At the PBEsol at r²SCAN's lattice level, V_Si-H_i in alpha-quartz SiO2 (charge +1, C1 symmetry, local vibrational mode: the 3rd highest of 3 found about its light atoms, in a phonon gap) (remark: its lab check passed, but had no case like this; further local modes may be missing; may depend on the cell's size and k-points) shows a harmonic wavenumber of 956 cm-1.
At the PBEsol level, the band of the As-H stretch of AsH2 bonded to Si (one mode per cell) at the reacting site after the step AsH3(g) → AsH2* + H* (at two bonded surface atoms (bare Si and bare Si)) on Si(110) surface with all other sites capped by H (1.3 nm² cell) (remark: the product may have lower forms) shows a harmonic wavenumber of 2120 cm-1.
According to r²SCAN+rVV10, the band of the rock of NH2 bonded to Si (6 modes per cell) on β-phase Si3N4 (10-10) surface with areal densities of 4.5 NH2/nm² and 4.5 NH/nm² (1.3 nm² cell) (remark: such values missed their lab check in r2SCAN+rVV10) has a harmonic wavenumber (intensity-weighted mean) of 945 cm-1 and a harmonic wavenumber with D in place of H of 731 cm-1.